DFT results

Compound, Space group, Case, Functional, Result
ZnCu3ErBa, "P3m1, trigonal", face: (0 0 1), "a learned potential, on slabs that it relaxed and DFT didn't", "mean surface energy γ of the equilibrium morphology (slabs relaxed by ML force field, not by DFT) 1.01 J m-2; area fraction of the dominant facet family in the Wulff shape (MLIP-relaxed slabs, no DFT relaxation) 22 %; equilibrium crystal shape (ECS) flatness (slabs relaxed by ML potential, not DFT) 1.22; Wulff shape elongation (MLIP-relaxed slabs, no DFT relaxation) 1; Wulff shape sphericity (MLIP-relaxed slabs, no DFT relaxation) 0.96; area fraction of {001} facets in the Wulff shape (MLIP-relaxed slabs, no DFT relaxation) 14 %"
PtPbS3, "Pnma, orthorhombic", -, "a learned potential, on slabs that it relaxed and DFT didn't", "mean surface energy γ of the equilibrium morphology (slabs relaxed by ML force field, not by DFT) 0.57 J m-2; area fraction of the dominant facet family in the Wulff shape (MLIP-relaxed slabs, no DFT relaxation) 42 %; equilibrium crystal shape (ECS) flatness (slabs relaxed by ML potential, not DFT) 1.45; Wulff shape elongation (MLIP-relaxed slabs, no DFT relaxation) 1.68; Wulff shape sphericity (MLIP-relaxed slabs, no DFT relaxation) 0.84"
Mo2ZrPbS6, "P63/mcm, hexagonal", -, "a learned potential, on slabs that it relaxed and DFT didn't", "mean surface energy γ of the equilibrium morphology (slabs relaxed by ML force field, not by DFT) 0.73 J m-2; area fraction of the dominant facet family in the Wulff shape (MLIP-relaxed slabs, no DFT relaxation) 55 %; equilibrium crystal shape (ECS) flatness (slabs relaxed by ML potential, not DFT) 3.05; Wulff shape elongation (MLIP-relaxed slabs, no DFT relaxation) 1; Wulff shape sphericity (MLIP-relaxed slabs, no DFT relaxation) 0.77"
La5I, "P-3m1, trigonal", face: (0 0 1), "a learned potential, on slabs that it relaxed and DFT didn't", "mean surface energy γ of the equilibrium morphology (slabs relaxed by ML force field, not by DFT) 0.70 J m-2; area fraction of the dominant facet family in the Wulff shape (MLIP-relaxed slabs, no DFT relaxation) 33 %; equilibrium crystal shape (ECS) flatness (slabs relaxed by ML potential, not DFT) 1.5; Wulff shape elongation (MLIP-relaxed slabs, no DFT relaxation) 1; Wulff shape sphericity (MLIP-relaxed slabs, no DFT relaxation) 0.90; area fraction of {001} facets in the Wulff shape (MLIP-relaxed slabs, no DFT relaxation) 33 %"
GaTmO3, "P63cm, hexagonal", -, "a learned potential, on slabs that it relaxed and DFT didn't", "mean surface energy γ of the equilibrium morphology (slabs relaxed by ML force field, not by DFT) 1.30 J m-2; area fraction of the dominant facet family in the Wulff shape (MLIP-relaxed slabs, no DFT relaxation) 72 %; equilibrium crystal shape (ECS) flatness (slabs relaxed by ML potential, not DFT) 1; Wulff shape elongation (MLIP-relaxed slabs, no DFT relaxation) 2.12; Wulff shape sphericity (MLIP-relaxed slabs, no DFT relaxation) 0.86"
HgBaF4, "R-3m, rhombohedral", -, "a learned potential, on slabs that it relaxed and DFT didn't", "mean surface energy γ of the equilibrium morphology (slabs relaxed by ML force field, not by DFT) 0.30 J m-2; area fraction of the dominant facet family in the Wulff shape (MLIP-relaxed slabs, no DFT relaxation) 83 %; equilibrium crystal shape (ECS) flatness (slabs relaxed by ML potential, not DFT) 1; Wulff shape elongation (MLIP-relaxed slabs, no DFT relaxation) 1.6; Wulff shape sphericity (MLIP-relaxed slabs, no DFT relaxation) 0.84"
Y3LiBr2, "P-3m1, trigonal", face: (0 0 1), "a learned potential, on slabs that it relaxed and DFT didn't", "mean surface energy γ of the equilibrium morphology (slabs relaxed by ML force field, not by DFT) 0.66 J m-2; area fraction of the dominant facet family in the Wulff shape (MLIP-relaxed slabs, no DFT relaxation) 32 %; equilibrium crystal shape (ECS) flatness (slabs relaxed by ML potential, not DFT) 1.52; Wulff shape elongation (MLIP-relaxed slabs, no DFT relaxation) 1; Wulff shape sphericity (MLIP-relaxed slabs, no DFT relaxation) 0.91; area fraction of {001} facets in the Wulff shape (MLIP-relaxed slabs, no DFT relaxation) 32 %"
CuLiO2, "C2/m, monoclinic", -, "a learned potential, on slabs that it relaxed and DFT didn't", "mean surface energy γ of the equilibrium morphology (slabs relaxed by ML force field, not by DFT) 0.71 J m-2; area fraction of the dominant facet family in the Wulff shape (MLIP-relaxed slabs, no DFT relaxation) 52 %; equilibrium crystal shape (ECS) flatness (slabs relaxed by ML potential, not DFT) 2.22; Wulff shape elongation (MLIP-relaxed slabs, no DFT relaxation) 1.88; Wulff shape sphericity (MLIP-relaxed slabs, no DFT relaxation) 0.72"
LaGaAl, P-6m2, -, "a learned potential, on slabs that it relaxed and DFT didn't", "mean surface energy γ of the equilibrium morphology (slabs relaxed by ML force field, not by DFT) 1.23 J m-2; area fraction of the dominant facet family in the Wulff shape (MLIP-relaxed slabs, no DFT relaxation) 85 %; equilibrium crystal shape (ECS) flatness (slabs relaxed by ML potential, not DFT) 1.11; Wulff shape elongation (MLIP-relaxed slabs, no DFT relaxation) 1; Wulff shape sphericity (MLIP-relaxed slabs, no DFT relaxation) 0.92"
Ca2ErCu3, P3m1, face: (0 0 1), "a learned potential, on slabs that it relaxed and DFT didn't", "mean surface energy γ of the equilibrium morphology (slabs relaxed by ML force field, not by DFT) 0.65 J m-2; area fraction of the dominant facet family in the Wulff shape (MLIP-relaxed slabs, no DFT relaxation) 48 %; equilibrium crystal shape (ECS) flatness (slabs relaxed by ML potential, not DFT) 2.09; Wulff shape elongation (MLIP-relaxed slabs, no DFT relaxation) 1; Wulff shape sphericity (MLIP-relaxed slabs, no DFT relaxation) 0.85; area fraction of {001} facets in the Wulff shape (MLIP-relaxed slabs, no DFT relaxation) 48 %"
Rh5Sc2B2Sb, "P4/mbm, tetragonal", -, "a learned potential, on slabs that it relaxed and DFT didn't", "mean surface energy γ of the equilibrium morphology (slabs relaxed by ML force field, not by DFT) 2.08 J m-2; area fraction of the dominant facet family in the Wulff shape (MLIP-relaxed slabs, no DFT relaxation) 31 %; equilibrium crystal shape (ECS) flatness (slabs relaxed by ML potential, not DFT) 1; Wulff shape elongation (MLIP-relaxed slabs, no DFT relaxation) 1.01; Wulff shape sphericity (MLIP-relaxed slabs, no DFT relaxation) 0.96"
Al2Ga4La3Sr, "Pmmn, orthorhombic", -, "a learned potential, on slabs that it relaxed and DFT didn't", "mean surface energy γ of the equilibrium morphology (slabs relaxed by ML force field, not by DFT) 0.73 J m-2; area fraction of the dominant facet family in the Wulff shape (MLIP-relaxed slabs, no DFT relaxation) 52 %; equilibrium crystal shape (ECS) flatness (slabs relaxed by ML potential, not DFT) 2.42; Wulff shape elongation (MLIP-relaxed slabs, no DFT relaxation) 1.03; Wulff shape sphericity (MLIP-relaxed slabs, no DFT relaxation) 0.80"
kyawthuite (bismuth antimonate), -, -, "a learned potential, on slabs that it relaxed and DFT didn't", "mean surface energy γ of the equilibrium morphology (slabs relaxed by ML force field, not by DFT) 1.02 J m-2; area fraction of the dominant facet family in the Wulff shape (MLIP-relaxed slabs, no DFT relaxation) 41 %; equilibrium crystal shape (ECS) flatness (slabs relaxed by ML potential, not DFT) 1.1; Wulff shape elongation (MLIP-relaxed slabs, no DFT relaxation) 1.04; Wulff shape sphericity (MLIP-relaxed slabs, no DFT relaxation) 0.87"
La2SF4, R-3m, -, "a learned potential, on slabs that it relaxed and DFT didn't", "mean surface energy γ of the equilibrium morphology (slabs relaxed by ML force field, not by DFT) 0.82 J m-2; area fraction of the dominant facet family in the Wulff shape (MLIP-relaxed slabs, no DFT relaxation) 45 %; equilibrium crystal shape (ECS) flatness (slabs relaxed by ML potential, not DFT) 1; Wulff shape elongation (MLIP-relaxed slabs, no DFT relaxation) 1.07; Wulff shape sphericity (MLIP-relaxed slabs, no DFT relaxation) 0.93"
delafossite YCuO2, R-3m, -, "a learned potential, on slabs that it relaxed and DFT didn't", "mean surface energy γ of the equilibrium morphology (slabs relaxed by ML force field, not by DFT) 0.99 J m-2; area fraction of the dominant facet family in the Wulff shape (MLIP-relaxed slabs, no DFT relaxation) 86 %; equilibrium crystal shape (ECS) flatness (slabs relaxed by ML potential, not DFT) 1; Wulff shape elongation (MLIP-relaxed slabs, no DFT relaxation) 1.5; Wulff shape sphericity (MLIP-relaxed slabs, no DFT relaxation) 0.84"
alpha-niobium oxyphosphate, -, -, "a learned potential, on slabs that it relaxed and DFT didn't", "mean surface energy γ of the equilibrium morphology (slabs relaxed by ML force field, not by DFT) 0.94 J m-2; area fraction of the dominant facet family in the Wulff shape (MLIP-relaxed slabs, no DFT relaxation) 49 %; equilibrium crystal shape (ECS) flatness (slabs relaxed by ML potential, not DFT) 2.99; Wulff shape elongation (MLIP-relaxed slabs, no DFT relaxation) 1; Wulff shape sphericity (MLIP-relaxed slabs, no DFT relaxation) 0.77"
HgPtSrBa, "F-43m, cubic", -, "a learned potential, on slabs that it relaxed and DFT didn't", "mean surface energy γ of the equilibrium morphology (slabs relaxed by ML force field, not by DFT) 0.61 J m-2; area fraction of the dominant facet family in the Wulff shape (MLIP-relaxed slabs, no DFT relaxation) 67 %; equilibrium crystal shape (ECS) flatness (slabs relaxed by ML potential, not DFT) 1; Wulff shape elongation (MLIP-relaxed slabs, no DFT relaxation) 1; Wulff shape sphericity (MLIP-relaxed slabs, no DFT relaxation) 0.97"
cubic CaTlF3, -, -, "a learned potential, on slabs that it relaxed and DFT didn't", "mean surface energy γ of the equilibrium morphology (slabs relaxed by ML force field, not by DFT) 0.49 J m-2; area fraction of the dominant facet family in the Wulff shape (MLIP-relaxed slabs, no DFT relaxation) 54 %; equilibrium crystal shape (ECS) flatness (slabs relaxed by ML potential, not DFT) 1; Wulff shape elongation (MLIP-relaxed slabs, no DFT relaxation) 1; Wulff shape sphericity (MLIP-relaxed slabs, no DFT relaxation) 0.91"
TaCuF6, "P312, trigonal", -, "a learned potential, on slabs that it relaxed and DFT didn't", "mean surface energy γ of the equilibrium morphology (slabs relaxed by ML force field, not by DFT) 0.15 J m-2; area fraction of the dominant facet family in the Wulff shape (MLIP-relaxed slabs, no DFT relaxation) 60 %; equilibrium crystal shape (ECS) flatness (slabs relaxed by ML potential, not DFT) 1.04; Wulff shape elongation (MLIP-relaxed slabs, no DFT relaxation) 1; Wulff shape sphericity (MLIP-relaxed slabs, no DFT relaxation) 0.91"
Lu4C2PI, "P-6m2, hexagonal", -, "a learned potential, on slabs that it relaxed and DFT didn't", "mean surface energy γ of the equilibrium morphology (slabs relaxed by ML force field, not by DFT) 0.91 J m-2; area fraction of the dominant facet family in the Wulff shape (MLIP-relaxed slabs, no DFT relaxation) 59 %; equilibrium crystal shape (ECS) flatness (slabs relaxed by ML potential, not DFT) 2.92; Wulff shape elongation (MLIP-relaxed slabs, no DFT relaxation) 1; Wulff shape sphericity (MLIP-relaxed slabs, no DFT relaxation) 0.76"
Ni4NdSr3, "R-3m, rhombohedral", -, "a learned potential, on slabs that it relaxed and DFT didn't", "mean surface energy γ of the equilibrium morphology (slabs relaxed by ML force field, not by DFT) 0.69 J m-2; area fraction of the dominant facet family in the Wulff shape (MLIP-relaxed slabs, no DFT relaxation) 42 %; equilibrium crystal shape (ECS) flatness (slabs relaxed by ML potential, not DFT) 1.89; Wulff shape elongation (MLIP-relaxed slabs, no DFT relaxation) 1; Wulff shape sphericity (MLIP-relaxed slabs, no DFT relaxation) 0.88"
GaTi3C2 MAX phase, -, -, "a learned potential, on slabs that it relaxed and DFT didn't", "mean surface energy γ of the equilibrium morphology (slabs relaxed by ML force field, not by DFT) 2.79 J m-2; area fraction of the dominant facet family in the Wulff shape (MLIP-relaxed slabs, no DFT relaxation) 33 %; equilibrium crystal shape (ECS) flatness (slabs relaxed by ML potential, not DFT) 1.1; Wulff shape elongation (MLIP-relaxed slabs, no DFT relaxation) 1; Wulff shape sphericity (MLIP-relaxed slabs, no DFT relaxation) 0.93"
Hf2Si2TeS, "P4mm, tetragonal", face: (0 0 1), "a learned potential, on slabs that it relaxed and DFT didn't", "mean surface energy γ of the equilibrium morphology (slabs relaxed by ML force field, not by DFT) 0.69 J m-2; area fraction of the dominant facet family in the Wulff shape (MLIP-relaxed slabs, no DFT relaxation) 69 %; equilibrium crystal shape (ECS) flatness (slabs relaxed by ML potential, not DFT) 4.52; Wulff shape elongation (MLIP-relaxed slabs, no DFT relaxation) 1; Wulff shape sphericity (MLIP-relaxed slabs, no DFT relaxation) 0.65; area fraction of {001} facets in the Wulff shape (MLIP-relaxed slabs, no DFT relaxation) 69 %"
SnCuF6, "P-1, triclinic", -, "a learned potential, on slabs that it relaxed and DFT didn't", "mean surface energy γ of the equilibrium morphology (slabs relaxed by ML force field, not by DFT) 0.32 J m-2; area fraction of the dominant facet family in the Wulff shape (MLIP-relaxed slabs, no DFT relaxation) 37 %; equilibrium crystal shape (ECS) flatness (slabs relaxed by ML potential, not DFT) 1.16; Wulff shape elongation (MLIP-relaxed slabs, no DFT relaxation) 1.09; Wulff shape sphericity (MLIP-relaxed slabs, no DFT relaxation) 0.80"
Si2CN4, "Aea2, orthorhombic", -, "a learned potential, on slabs that it relaxed and DFT didn't", "mean surface energy γ of the equilibrium morphology (slabs relaxed by ML force field, not by DFT) 1.92 J m-2; area fraction of the dominant facet family in the Wulff shape (MLIP-relaxed slabs, no DFT relaxation) 23 %; equilibrium crystal shape (ECS) flatness (slabs relaxed by ML potential, not DFT) 1.13; Wulff shape elongation (MLIP-relaxed slabs, no DFT relaxation) 1.5; Wulff shape sphericity (MLIP-relaxed slabs, no DFT relaxation) 0.93"
LuSF, "I4/m, tetragonal", -, "a learned potential, on slabs that it relaxed and DFT didn't", "mean surface energy γ of the equilibrium morphology (slabs relaxed by ML force field, not by DFT) 0.51 J m-2; area fraction of the dominant facet family in the Wulff shape (MLIP-relaxed slabs, no DFT relaxation) 68 %; equilibrium crystal shape (ECS) flatness (slabs relaxed by ML potential, not DFT) 1; Wulff shape elongation (MLIP-relaxed slabs, no DFT relaxation) 1.44; Wulff shape sphericity (MLIP-relaxed slabs, no DFT relaxation) 0.86"
rutile FeF2, P42/mnm, -, "a learned potential, on slabs that it relaxed and DFT didn't", "mean surface energy γ of the equilibrium morphology (slabs relaxed by ML force field, not by DFT) 0.73 J m-2; area fraction of the dominant facet family in the Wulff shape (MLIP-relaxed slabs, no DFT relaxation) 46 %; equilibrium crystal shape (ECS) flatness (slabs relaxed by ML potential, not DFT) 1.15; Wulff shape elongation (MLIP-relaxed slabs, no DFT relaxation) 1; Wulff shape sphericity (MLIP-relaxed slabs, no DFT relaxation) 0.95"
Rb2NiF4, I4/mmm, -, "a learned potential, on slabs that it relaxed and DFT didn't", "mean surface energy γ of the equilibrium morphology (slabs relaxed by ML force field, not by DFT) 0.33 J m-2; area fraction of the dominant facet family in the Wulff shape (MLIP-relaxed slabs, no DFT relaxation) 56 %; equilibrium crystal shape (ECS) flatness (slabs relaxed by ML potential, not DFT) 2.24; Wulff shape elongation (MLIP-relaxed slabs, no DFT relaxation) 1; Wulff shape sphericity (MLIP-relaxed slabs, no DFT relaxation) 0.78"
Hf2TlAsTe2, "P-3m1, trigonal", face: (0 0 1), "a learned potential, on slabs that it relaxed and DFT didn't", "mean surface energy γ of the equilibrium morphology (slabs relaxed by ML force field, not by DFT) 0.55 J m-2; area fraction of the dominant facet family in the Wulff shape (MLIP-relaxed slabs, no DFT relaxation) 34 %; equilibrium crystal shape (ECS) flatness (slabs relaxed by ML potential, not DFT) 1.67; Wulff shape elongation (MLIP-relaxed slabs, no DFT relaxation) 1; Wulff shape sphericity (MLIP-relaxed slabs, no DFT relaxation) 0.86; area fraction of {001} facets in the Wulff shape (MLIP-relaxed slabs, no DFT relaxation) 34 %"
Y3BPI, "P3m1, trigonal", -, "a learned potential, on slabs that it relaxed and DFT didn't", "mean surface energy γ of the equilibrium morphology (slabs relaxed by ML force field, not by DFT) 0.69 J m-2; area fraction of the dominant facet family in the Wulff shape (MLIP-relaxed slabs, no DFT relaxation) 48 %; equilibrium crystal shape (ECS) flatness (slabs relaxed by ML potential, not DFT) 2.06; Wulff shape elongation (MLIP-relaxed slabs, no DFT relaxation) 1; Wulff shape sphericity (MLIP-relaxed slabs, no DFT relaxation) 0.82"
SnNi3Te2, "P63/mmc, hexagonal", -, "a learned potential, on slabs that it relaxed and DFT didn't", "mean surface energy γ of the equilibrium morphology (slabs relaxed by ML force field, not by DFT) 0.93 J m-2; area fraction of the dominant facet family in the Wulff shape (MLIP-relaxed slabs, no DFT relaxation) 70 %; equilibrium crystal shape (ECS) flatness (slabs relaxed by ML potential, not DFT) 1; Wulff shape elongation (MLIP-relaxed slabs, no DFT relaxation) 1.07; Wulff shape sphericity (MLIP-relaxed slabs, no DFT relaxation) 0.95"
YScGaBr, P3m1, face: (0 0 1), "a learned potential, on slabs that it relaxed and DFT didn't", "mean surface energy γ of the equilibrium morphology (slabs relaxed by ML force field, not by DFT) 0.42 J m-2; area fraction of the dominant facet family in the Wulff shape (MLIP-relaxed slabs, no DFT relaxation) 40 %; equilibrium crystal shape (ECS) flatness (slabs relaxed by ML potential, not DFT) 1.5; Wulff shape elongation (MLIP-relaxed slabs, no DFT relaxation) 1; Wulff shape sphericity (MLIP-relaxed slabs, no DFT relaxation) 0.90; area fraction of {001} facets in the Wulff shape (MLIP-relaxed slabs, no DFT relaxation) 12 %"